Simulation summary

ordered GeS0.2Te0.8 in Cm, monoclinic, biaxially strained by +1.2% in the (001) plane / DFT-PBEsol / volume per atom: 25.0 Å³ per atom
CdHgSTe in R3m, rhombohedral / DFT-PBEsol / formation energy from the elements: -0.26 eV atom⁻¹
CsRbSnBr3I3 in C2 / DFT-PBE / hole effective mass (harmonic mean over directions): 1.035 m_e
CdN2Si in R3m, rhombohedral, using the ZnSiN2 cell parameters / PBE+D3(BJ) / elastic stiffness coefficient c11: 38.69 GPa / elastic stiffness coefficient c12: 502.5 GPa / elastic stiffness coefficient c13: 270.3 GPa / elastic stiffness coefficient c33: 535.1 GPa / elastic stiffness coefficient c44: -352.0 GPa